crystal & symmetry & case & theory & result & expt. \\
\hline
GeS2 & P42/nmc & - & HSEsol & calculated least direct gap 2.50 eV; density 3.36 g/cm³; energy above competing phases 40 meV/atom & GeS2 (orthorhombic, Fdd2): density = 3.01 g/cm³ (298 K) \\
VIBr2 & P-1, No. 2 & double counting: following, kelvin: 600 & PBEsol+DMFT at 600 K, paramagnetic & paramagnet's largest lasting local moment along one axis by DMFT 2.1 μB & - \\
Sn2TaO2F5 & P-1 & - & r²SCAN+rVV10 & energy of formation -2.7 eV/atom & - \\
W4CrGaB2 & I4/mcm, No. 140 & - & r2SCAN & density 14.78 g/cm³; energy above competing phases 55 meV/atom; cohesive energy 6.51 eV/atom; states at Fermi level 0.47 per eV per atom & - \\
LiVBO4 & Cmcm, No. 63 & - & r²SCAN+U & largest atomic moment 0.79 μB; magnetisation 0.00 T; lead of parallel spins over the best other order -9 meV per magnetic atom & - \\
BaCO3 & R3m & - & DD-r²SCANH with spin-orbit coupling & excess of the least direct gap over the band gap by DD-r2SCANH 0.18 eV & - \\
NaFe2O4 & P-1 & - & r2SCAN & density 3.99 g/cm³; energy above competing phases 71 meV/atom; cohesive energy 4.69 eV/atom & - \\
Th3PaO8 & R-3m, No. 166 & - & r2SCAN & density 10.10 g/cm³; energy above competing phases 9 meV/atom; cohesive energy 8.00 eV/atom & - \\